First-principles data

## HgCd2S2Te (P3m1), neutral antisite Te on the Hg sublattice, supercell of 24 atoms
GGA-PBEsol results
avg. 1NN radial relaxation around the defect (+ outward, − inward): 0.229 Å
maximum host-atom displacement Δr_max: 1.448 Å

## Ge3C (P3m1), neutral vacancy on the Ge sublattice (site 2 of 6), supercell of 32 atoms
GGA-PBEsol results
avg. 1NN radial relaxation around the defect (+ outward, − inward): -0.450 Å
maximum host-atom displacement Δr_max: 0.625 Å

## Mo4S5Se3 (P3m1), neutral antisite S on the Mo sublattice (site 4 of 4), supercell of 36 atoms
PBE+D3(BJ) results
avg. 1NN radial relaxation around the defect (+ outward, − inward): 0.066 Å
maximum host-atom displacement Δr_max: 0.121 Å

## Ga4Na (I4/mmm), neutral vacancy on the Na sublattice, supercell of 25 atoms
GGA-PBEsol results
avg. 1NN radial relaxation around the defect (+ outward, − inward): -0.019 Å
maximum host-atom displacement Δr_max: 0.065 Å

## TaWMoN3 (Pmn21), neutral N vacancy (next to 2 Mo, 3 Ta and 1 W), 24-atom cell
GGA-PBEsol results
avg. 1NN radial relaxation around the defect (+ outward, − inward): -0.011 Å
maximum host-atom displacement Δr_max: 0.089 Å

## antifluorite diberyllium boride (Fm-3m), neutral vacancy on the B sublattice, supercell of 48 atoms
GGA-PBE results
avg. 1NN radial relaxation around the defect (+ outward, − inward): 0.129 Å
maximum host-atom displacement Δr_max: 0.129 Å

## InSb3S6 (Cm), neutral vacancy on the S sublattice (site 1 of 6), supercell of 30 atoms
PBE+D3(BJ) results
avg. 1NN radial relaxation around the defect (+ outward, − inward): -0.162 Å
maximum host-atom displacement Δr_max: 0.168 Å

## Si4Ge3Sn (P1), neutral antisite Sn on the Si sublattice (next to 2 Ge and 2 Si), supercell of 32 atoms
r²SCAN results
avg. 1NN radial relaxation around the defect (+ outward, − inward): 0.176 Å
maximum host-atom displacement Δr_max: 0.179 Å

## La2Si3O9 (P63/m), neutral vacancy on the O sublattice (2-fold site), supercell of 28 atoms
LDA results
avg. 1NN radial relaxation around the defect (+ outward, − inward): -0.231 Å
maximum host-atom displacement Δr_max: 0.325 Å

## 2H-WSe2 (P63/mmc), neutral Se vacancy, under +0.8% of biaxial strain in the (0001) plane, 24-atom cell
PBE+D3(BJ) results
avg. 1NN radial relaxation around the defect (+ outward, − inward): -0.078 Å
maximum host-atom displacement Δr_max: 0.096 Å

## SnSiO4 (Cmmm), neutral antisite Si on the Sn sublattice, biaxial ε∥ = -1.5% on (010) ≡ {110}_tet, 24 atoms/cell
GGA-PBEsol results
avg. 1NN radial relaxation around the defect (+ outward, − inward): -0.160 Å
maximum host-atom displacement Δr_max: 0.228 Å

## α-cristobalite silica (P41212), neutral vacancy on the O sublattice, supercell of 24 atoms
GGA-PBEsol results
avg. 1NN radial relaxation around the defect (+ outward, − inward): -0.290 Å

## Zn3Li (P63/mmc), neutral vacancy on the Li sublattice, supercell of 24 atoms
r²SCAN results
avg. 1NN radial relaxation around the defect (+ outward, − inward): -0.043 Å
maximum host-atom displacement Δr_max: 0.058 Å

## Al5P4As (R3m), neutral antisite P on the Al sublattice (site 2 of 5), supercell of 70 atoms
GGA-PBE results
avg. 1NN radial relaxation around the defect (+ outward, − inward): 0.060 Å
maximum host-atom displacement Δr_max: 0.190 Å

## AgInTe2 (silver indium telluride) (R-3m), neutral antisite Te on the Ag sublattice, supercell of 28 atoms
r²SCAN results
avg. 1NN radial relaxation around the defect (+ outward, − inward): 0.067 Å
maximum host-atom displacement Δr_max: 0.111 Å

## Fe2KAs2 (I4/mmm), neutral vacancy on the As sublattice, supercell of 25 atoms
LDA results
avg. 1NN radial relaxation around the defect (+ outward, − inward): -0.160 Å
maximum host-atom displacement Δr_max: 0.184 Å

## In4Ga2P3As3 (Cm), neutral P-on-Ga antisite (next to 1 As and 3 P), 36-atom cell
r²SCAN results
avg. 1NN radial relaxation around the defect (+ outward, − inward): 0.025 Å
maximum host-atom displacement Δr_max: 0.293 Å

## Al3PAs2 (P3m1), neutral vacancy on the As sublattice (site 1 of 2), supercell of 54 atoms
GGA-PBEsol results
avg. 1NN radial relaxation around the defect (+ outward, − inward): -0.277 Å
maximum host-atom displacement Δr_max: 0.331 Å

## LaCu2Ge2 (I4/mmm), neutral Ge vacancy, 25-atom cell
GGA-PBEsol results
avg. 1NN radial relaxation around the defect (+ outward, − inward): -0.197 Å
maximum host-atom displacement Δr_max: 0.242 Å

## Ir2TaZrSi2 (Pmn21), neutral antisite Si on the Ir sublattice (site 2 of 2), supercell of 24 atoms
GGA-PBEsol results
avg. 1NN radial relaxation around the defect (+ outward, − inward): 0.074 Å
maximum host-atom displacement Δr_max: 0.113 Å

## Zn2CaP2 (P-3m1), neutral antisite Ca on the Zn sublattice, supercell of 30 atoms
GGA-PBEsol results
avg. 1NN radial relaxation around the defect (+ outward, − inward): 0.177 Å
maximum host-atom displacement Δr_max: 0.191 Å

## Ru3Al (Fm-3m), neutral Al vacancy, 32-atom cell
LDA results
avg. 1NN radial relaxation around the defect (+ outward, − inward): -0.022 Å
maximum host-atom displacement Δr_max: 0.086 Å

## Ca3PI3 (Pm-3m), neutral P vacancy, 28-atom cell
GGA-PBE results
avg. 1NN radial relaxation around the defect (+ outward, − inward): 0.292 Å
maximum host-atom displacement Δr_max: 0.292 Å

## InAlO3 (R32), neutral antisite Al on the In sublattice, supercell of 40 atoms
GGA-PBEsol results
avg. 1NN radial relaxation around the defect (+ outward, − inward): -0.173 Å
maximum host-atom displacement Δr_max: 0.240 Å

## In3P2Sb (P2), neutral antisite In on the P sublattice (site 3 of 3), supercell of 24 atoms
r²SCAN results
avg. 1NN radial relaxation around the defect (+ outward, − inward): 0.175 Å
maximum host-atom displacement Δr_max: 0.281 Å

## GaCuSSe (Cc), neutral antisite S on the Se sublattice, biaxial ε∥ = +0.75% on (001) ≡ {001}_tet, 32 atoms/cell
GGA-PBE results
avg. 1NN radial relaxation around the defect (+ outward, − inward): -0.106 Å
maximum host-atom displacement Δr_max: 0.160 Å

## Ge3Si3N8 (Pm), neutral N vacancy (site 1 of 8), 28-atom cell
GGA-PBE results
avg. 1NN radial relaxation around the defect (+ outward, − inward): -0.093 Å
maximum host-atom displacement Δr_max: 0.307 Å

## ZrTiO4 (zirconium titanate) (I-4m2), neutral vacancy on the Zr sublattice, +1.6% biaxial strain in the (001) plane, 30-atom supercell
GGA-PBE results
avg. 1NN radial relaxation around the defect (+ outward, − inward): 0.174 Å
maximum host-atom displacement Δr_max: 0.392 Å

## Ba2LaCu2TaO8 (P4/mmm), neutral Cu vacancy, 28-atom cell
r²SCAN results
avg. 1NN radial relaxation around the defect (+ outward, − inward): 0.157 Å
maximum host-atom displacement Δr_max: 0.174 Å

## ferroelectric lithium tantalate (R3c), neutral antisite Li on the Ta sublattice, supercell of 40 atoms
GGA-PBE results
avg. 1NN radial relaxation around the defect (+ outward, − inward): 0.117 Å
maximum host-atom displacement Δr_max: 0.284 Å

## AlInCdO4 (Imma), neutral antisite Cd on the In sublattice, supercell of 28 atoms
GGA-PBE results
avg. 1NN radial relaxation around the defect (+ outward, − inward): 0.071 Å
maximum host-atom displacement Δr_max: 0.086 Å

## ScAlN2 (P4/mmm), neutral N vacancy (next to 2 Al and 4 Sc), 32-atom cell
GGA-PBEsol results
avg. 1NN radial relaxation around the defect (+ outward, − inward): 0.054 Å
maximum host-atom displacement Δr_max: 0.110 Å